Computed values

## Sr3Ga2S6 [#15]
r²SCAN results
strongest IR peak position: 385 cm-1
infrared intensity IIR of the strongest IR-active phonon: 509 km/mol
sum of IR intensities: 3669 km/mol
ωLO,max: 419 cm-1

## NiVO4 [#12]
r2SCAN+U results
remark: may be too low, without LO-TO splitting
high-frequency edge of the phonon DOS: 974 cm-1

## Na3LiWO5 [P-1]
r²SCAN results
rms atomic displacement of sodium per Cartesian direction at 298 K: 0.102 angstrom
rms atomic displacement of lithium per Cartesian direction at 298 K: 0.117 angstrom
rms atomic displacement of tungsten per Cartesian direction at 298 K: 0.069 angstrom
rms atomic displacement of oxygen per Cartesian direction at 298 K: 0.084 angstrom

## Sb2S3 [R-3m], holes
HSE06 + spin-orbit coupling results
900 K Seebeck coefficient when doped to 1e+18 carriers per cubic centimeter: 227 μV/K
900 K Seebeck coefficient when doped to 1e+19 carriers per cubic centimeter: 504 μV/K
900 K Seebeck coefficient when doped to 1e+20 carriers per cubic centimeter: 326 μV/K
900 K Seebeck coefficient when doped to 1e+21 carriers per cubic centimeter: 153 μV/K

## Sr2Fe2OS2F2 [#139], for T = 300 K
r²SCAN results
κL ∥ a (within one 100 nm grain): 2.8 W/m·K
single-grain lattice thermal conductivity κl (b axis, 100 nm grain): 2.8 W/m·K
κL ∥ c (within one 100 nm grain): 1.1 W/m·K

## Ag2HgSiSeS3 [#8]
r²SCAN results
dω/dP of the highest-frequency phonon: 11.4 cm-1/GPa
Grueneisen coefficient of the highest-lying vibrational mode: 1.19
lowest Grüneisen parameter among modes from 50 cm-1 upward: 0.4
K: 53 GPa

## AlV2O4 [#141], inner-shell 2p electrons of V atoms, reference: vanadium, in space group 229
r²SCAN results
binding energy with respect to EF: 512.57 eV
shift in binding energy: 0.47 eV
initial-state shift: -0.02 eV
relaxation contribution to the binding energy shift: 0.49 eV

## LaMgPd [P-62m]
r²SCAN results
αV/3 at 1000 K: 15.8 10⁻⁶/K

## MgV4O10 [P-1]
r2SCAN+U and HSE06 results
low-frequency dielectric constant: 7.9

## MnCu4In [#186]
PBEsol results
ħω_p (majority spin): 4.2 eV
N(EF) for majority spin: 0.18 per eV per atom
electron-phonon coupling strength in the majority-spin channel: 0.32
λtr (majority spin): 0.32
plasma frequency of the minority-spin carriers: 1.0 eV
minority-spin density of states at the Fermi level: 0.062 per eV per atom

## Mo4Co2C [Fd-3m]
r²SCAN results
high-frequency edge of the phonon DOS: 665 cm-1
phonon band center: 249 cm-1
Debye temperature θD from the average phonon frequency: 477 K
largest phonon DOS gap: 286 cm-1
zero-point energy (ZPE): 46.2 meV atom⁻¹
specific heat cv at 298 K: 0.295 kJ/(kg K)

## Na2PdC2 [#164]
r²SCAN results
high-frequency edge of the phonon DOS: 1885 cm-1
phonon band center: 336 cm-1
Debye temperature θD from the average phonon frequency: 644 K
largest phonon DOS gap: 1272 cm-1
zero-point energy (ZPE): 62.4 meV atom⁻¹
specific heat cv at 298 K: 0.583 kJ/(kg K)